MACE-MPA-0 (machine-learned potential) run on AgAuPbO2 (C2/c) finished: ΔHf = -0.62 eV per atom